1. YPdCuSi2 (I-4m2): r²SCAN g(E_F) 0.31 per eV per atom
2. BaSrCaZn intermetallic (P4mm, tetragonal): r²SCAN shortest Ca–Zn bond length 3.22 Å, shortest Sr–Zn bond length 3.39 Å, nearest-neighbour Ba–Ba distance 3.91 Å